At the PBEsol ΔSCF on r²SCAN+rVV10 geometries level, a C atom (in C4H8O; bonded to 2 H and 2 C; one of 2 alike) of reacted butanal (turned into C4H9O2 (with OH from the slab, on Si)) on α-cristobalite SiO2(101) with 4.9 single silanols per nm² (coverage 0.61 per nm²) (remark: not checked against measurements; other products may be lower) shows a core-level C 1s binding-energy shift (relative to C bonded to 2 H and 2 C in gaseous butanal, a mean over 2 such atoms) of -0.91 eV.